We ran DFT (r2SCAN) on cubic Sn1 Y3 [Pm-3m, #221] and found that its crystal density is 5.56 g cm⁻³, its decomposition energy (negative if stable) is 113 meV/atom, its cohesive energy of the solid is 4.37 eV atom⁻¹ and its electronic density of states at the Fermi level N(EF) is 0.63 per eV per atom.